{"formula": "Ce3Al", "sg": "Pm-3m", "xc": "r²SCAN", "450 nm reflectance [%]": 60, "550 nm reflectance [%]": 67, "633 nm reflectance [%]": 67, "650 nm reflectance [%]": 67}
{"formula": "TiNiZn", "sg": "P-62m", "xc": "r²SCAN", "450 nm reflectance [%]": 57, "550 nm reflectance [%]": 59, "633 nm reflectance [%]": 59, "650 nm reflectance [%]": 59}
{"formula": "SrLa2Ag3", "sg": "P4/mmm", "xc": "r²SCAN", "450 nm reflectance [%]": 41, "550 nm reflectance [%]": 51, "633 nm reflectance [%]": 52, "650 nm reflectance [%]": 52}
{"formula": "WPd6Cu", "sg": "P4/mmm", "xc": "r²SCAN", "450 nm reflectance [%]": 64, "550 nm reflectance [%]": 67, "633 nm reflectance [%]": 69, "650 nm reflectance [%]": 69}
{"formula": "Mg2Cu2Zn", "sg": "Immm", "xc": "r²SCAN", "450 nm reflectance [%]": 72, "550 nm reflectance [%]": 69, "633 nm reflectance [%]": 80, "650 nm reflectance [%]": 82}
{"formula": "Pd15AuIn4", "sg": "P4/mmm", "xc": "r²SCAN", "450 nm reflectance [%]": 56, "550 nm reflectance [%]": 64, "633 nm reflectance [%]": 60, "650 nm reflectance [%]": 61}
{"formula": "LaRh6Sn4", "sg": "P-6m2", "xc": "r²SCAN", "450 nm reflectance [%]": 50, "550 nm reflectance [%]": 54, "633 nm reflectance [%]": 54, "650 nm reflectance [%]": 55}
{"formula": "InZr2S4", "sg": "P2/m", "xc": "r2SCAN+rVV10", "450 nm reflectance [%]": 38, "550 nm reflectance [%]": 29, "633 nm reflectance [%]": 25, "650 nm reflectance [%]": 25}
{"formula": "Ta3NbW", "sg": "C2/m", "xc": "r²SCAN", "450 nm reflectance [%]": 49, "550 nm reflectance [%]": 49, "633 nm reflectance [%]": 49, "650 nm reflectance [%]": 50}
{"formula": "Pt3AlO8", "sg": "R-3m", "xc": "r2SCAN+rVV10", "450 nm reflectance [%]": 23, "550 nm reflectance [%]": 19, "633 nm reflectance [%]": 16, "650 nm reflectance [%]": 16}
{"formula": "ScRh2PdB", "sg": "P4/mmm", "xc": "r²SCAN", "450 nm reflectance [%]": 58, "550 nm reflectance [%]": 61, "633 nm reflectance [%]": 59, "650 nm reflectance [%]": 58}
{"formula": "IrZn7", "sg": "Fm-3m", "xc": "r²SCAN", "450 nm reflectance [%]": 56, "550 nm reflectance [%]": 53, "633 nm reflectance [%]": 62, "650 nm reflectance [%]": 62}
{"formula": "Ca2AuZn4Si3", "sg": "P-4m2", "xc": "r²SCAN", "450 nm reflectance [%]": 53, "550 nm reflectance [%]": 46, "633 nm reflectance [%]": 43, "650 nm reflectance [%]": 43}
{"formula": "Au2AgAl", "sg": "I4/mmm", "xc": "r²SCAN", "450 nm reflectance [%]": 63, "550 nm reflectance [%]": 67, "633 nm reflectance [%]": 71, "650 nm reflectance [%]": 72}
{"formula": "EuMn7O12", "sg": "Im-3", "xc": "r2SCAN+U", "450 nm reflectance [%]": 13, "550 nm reflectance [%]": 12, "633 nm reflectance [%]": 12, "650 nm reflectance [%]": 13}
{"formula": "Sc3Mg2Ru", "sg": "Cmmm", "xc": "r²SCAN", "450 nm reflectance [%]": 49, "550 nm reflectance [%]": 55, "633 nm reflectance [%]": 56, "650 nm reflectance [%]": 56}
{"formula": "Sc2ZrGaC", "sg": "P4/mmm", "xc": "r²SCAN", "450 nm reflectance [%]": 53, "550 nm reflectance [%]": 51, "633 nm reflectance [%]": 49, "650 nm reflectance [%]": 49}
{"formula": "Sr2Mg17", "sg": "R-3m", "xc": "r²SCAN", "450 nm reflectance [%]": 83, "550 nm reflectance [%]": 83, "633 nm reflectance [%]": 82, "650 nm reflectance [%]": 81}
{"formula": "MgPd12Ga3", "sg": "P4/mmm", "xc": "r²SCAN", "450 nm reflectance [%]": 62, "550 nm reflectance [%]": 64, "633 nm reflectance [%]": 60, "650 nm reflectance [%]": 60}
{"formula": "Mg2Ir3Si", "sg": "Cmmm", "xc": "r²SCAN", "450 nm reflectance [%]": 46, "550 nm reflectance [%]": 47, "633 nm reflectance [%]": 49, "650 nm reflectance [%]": 49}
{"formula": "ZrPdZn2", "sg": "Cmcm", "xc": "r²SCAN", "450 nm reflectance [%]": 54, "550 nm reflectance [%]": 57, "633 nm reflectance [%]": 53, "650 nm reflectance [%]": 53}
{"formula": "Pb2AsI", "sg": "R-3m", "xc": "r2SCAN+rVV10", "450 nm reflectance [%]": 58, "550 nm reflectance [%]": 53, "633 nm reflectance [%]": 49, "650 nm reflectance [%]": 49}
{"formula": "VIr4Ga3", "sg": "I4/mmm", "xc": "r²SCAN", "450 nm reflectance [%]": 57, "550 nm reflectance [%]": 62, "633 nm reflectance [%]": 60, "650 nm reflectance [%]": 59}
{"formula": "YIrGaAl4", "sg": "P4/mmm", "xc": "r²SCAN", "450 nm reflectance [%]": 53, "550 nm reflectance [%]": 50, "633 nm reflectance [%]": 49, "650 nm reflectance [%]": 50}